Simulation summary

- RbPt2S3 (R-3m), substitutional Br on the S site: hybrid DFT (HSE06) transition level above valence band (+1/0) 1.20 eV, transition level below conduction band (+1/0) 0.97 eV, transition level above valence band (0/-1) 1.86 eV, transition level below conduction band (0/-1) 0.31 eV
- LiCuO (I4/mmm), Li-site vacancy: r2SCAN with HSE06 band edges transition level above valence band (0/-1) 0.21 eV, transition level below conduction band (0/-1) 2.08 eV